First-principles data

| compound | symmetry | case | theory | remark | result | lab value |
|---|---|---|---|---|---|---|
| HgHfPd | P4/nmm | - | GGA-PBEsol | - | DOS within ~0.2 eV of EF 0.508 states/eV per atom; arithmetic mean of the Voigt and Reuss shear moduli 36.47 GPa; isotropic Young's modulus in the Voigt–Reuss–Hill (VRH) scheme 98.75 GPa; c11 163.3 GPa; c12 100.7 GPa; c13 92.91 GPa | - |
| Cl4 Cs1 K1 Pd1 | Pmmm | +1.5% biaxial strain in the (001) plane | BEEF-vdW | - | strain energy per atom 0.842 meV atom⁻¹; mean in-plane stress σ∥ (positive = tensile) 0.357 GPa | - |
| Al1 C1 N1 Si1 | P3m1 | -1.5% biaxial strain in the (11-20) plane | HSE | - | calculated Eg 4.4 eV | - |
| WC-type VN | P-6m2 | - | RPA@r2SCAN | doubtful: it includes the strain energy of another functional's geometry | E_form -1.2 eV/atom | VN (face centred cubic, Fm-3m): formation enthalpy = -218 kJ/mol |
| Al4 Cu1 Pt1 Y2 | Amm2 | - | PET-MAD-S 1.6 (machine-learned potential) | - | average volume per atom 19 A^3/atom | - |
| Ag2 Au1 In1 | R3m | on the lattice of Ag2ZnIn | GGA-PBEsol | - | DOS within ~0.2 eV of EF 0.312 states/eV per atom; isotropically averaged Drude plasma energy 7.206 eV; unscreened plasma energy in the basal plane 7.370 eV; Drude ħω_p (c-axis component) 6.866 eV; mean ρ0 × λ over crystal directions 10.86 10⁻¹⁶ Ω m²; in-plane ρ0 × λ (⊥ c) 10.57 10⁻¹⁶ Ω m² | - |
| N1 Ta2 Ti1 | P4/nmm | - | r²SCAN | - | resistivity ρ at 300 K 28 μΩ cm | - |
| C1 N1 Nb1 Ta1 | P63mc | - | GGA-PBEsol | - | c33 613.8 GPa; c44 175.7 GPa; Poisson's ratio from the Hill-averaged bulk and shear moduli 0.257; polycrystalline longitudinal sound velocity 7.053 km/s; shear sound speed (polycrystalline) 4.036 km/s; elastic-constant Debye temperature TD 600.9 K | - |
| Cd1 Mg1 S4 Zn2 | I-42m | +1.5% uniaxial strain along [110] | r²SCAN | - | cell length a 5.594 Å; lattice parameter c 11.15 Å; ρ_calc 3.768 g/cm^3; mean NN distance 2.389 Å; shortest Zn–neighbor distance in the first coordination shell 2.355 Å; longest Zn–X distance (X = first-shell neighbor) 2.364 Å | - |
| A15 Ta3Au | Pm-3n | +1% biaxial strain in the (001) plane | GGA-PBEsol | without LO-TO splitting | top zone-centre optical mode 210 cm⁻¹ | - |
| 2H-SiGe | - | - | r²SCAN | - | average volume per atom 21 A^3/atom | - |
| Al1 In3 P4 | R3m | +0.75% shear strain between [11-20] and [0001] | GFN1-xTB (tight binding) | - | strain energy per atom 0.106 meV atom⁻¹; shearing stress 0.177 GPa | - |
| NbAl5 | P6322 | - | r²SCAN | - | average volume per atom 16 A^3/atom | - |
| Co5IrNi3 | P31m | - | PET-OMat-S (machine-learned potential) | - | E_form 0.0 eV/atom | - |
| Co1 Fe1 Ge2 Sc1 | I-4m2 | -2.25% biaxial strain in the (001) plane | GGA-PBEsol | - | lowest optical-branch frequency at the BZ center (negative for an imaginary mode) 140.2 cm⁻¹ | - |
| Zr2SnSe3Te3 | P3m1 | on the lattice of Zr2TiSe3Te3 | GGA-PBEsol | - | DOS within ~0.2 eV of EF 0.413 states/eV per atom | - |
| MgHgSn2P4 | I-4 | - | MS2 | - | calculated Eg 1.0 eV | - |
| Cl2 S1 Se1 Y2 | Pmm2 | - | optPBE-vdW | - | calculated Eg 2.5 eV | - |
| TiPtAu | I4mm | - | HSE | doubtful: it includes the strain energy of another functional's geometry | E_form -0.8 eV/atom | - |
| Ag1 Ba1 Pd2 Pt2 | Imm2 | - | GGA-PBEsol | - | elastic-constant Debye temperature TD 194.5 K | - |
| Bi2S2Se | Immm | - | HSEsol | - | calculated Eg 1.2 eV | - |
| Cd1 In1 P1 S1 | R3m | +1.2% uniaxial strain along [0001] | r²SCAN | - | cell length a 4.151 Å; lattice parameter c 20.71 Å; ρ_calc 4.677 g/cm^3; mean NN distance 2.542 Å; shortest P–neighbor distance in the first coordination shell 2.533 Å; longest P–X distance (X = first-shell neighbor) 2.553 Å | - |
| Pd3SeS5 | R3 | - | HSE06+D3(BJ) | - | lowest optical-branch frequency at the BZ center (negative for an imaginary mode) 148.0 cm⁻¹ | - |
| Cd1 Pb1 Se2 | C2/m | - | mBEEF | doubtful: it includes the strain energy of another functional's geometry | E_form -0.5 eV/atom | - |
| Mo1 S1 Se3 V1 | P3m1 | on the lattice of TaMoSSe3 | rev-vdW-DF2 | - | magnetic moment 0.2 μB per atom | - |
| Cu1 In1 Sc1 | F-43m | - | GGA-PBEsol | - | resistivity ρ at 300 K 48 μΩ cm | - |
| I2 Lu2 Pb1 | R-3m | - | HSE06+D3(BJ) | - | calculated Eg 0.3 eV | - |
| Nb1 Rh4 Sn2 V1 | Cmmm | - | r2SCAN+SOC | not the ground state | calculated Eg 0.0 eV | - |
| ZrGe2O6 | P-31m | - | PET-OMAD-S (machine-learned potential) | - | c44 140.3 GPa; Poisson's ratio from the Hill-averaged bulk and shear moduli 0.276; polycrystalline longitudinal sound velocity 7.995 km/s; shear sound speed (polycrystalline) 4.446 km/s; elastic-constant Debye temperature TD 674.2 K | - |
| rhodium aluminide | R-3m | - | PET-OMAD-S (machine-learned potential) | - | polycrystalline longitudinal sound velocity 6.257 km/s; shear sound speed (polycrystalline) 3.469 km/s; elastic-constant Debye temperature TD 488.1 K | - |
| In7 Pb2 | P-31m | - | vdW-DF-C09 | doubtful | DOS within ~0.2 eV of EF 0.461 states/eV per atom | - |
| Ag2 Ge2 La1 Sr1 | P-3m1 | - | MS-PBEl | - | DOS within ~0.2 eV of EF 0.476 states/eV per atom | - |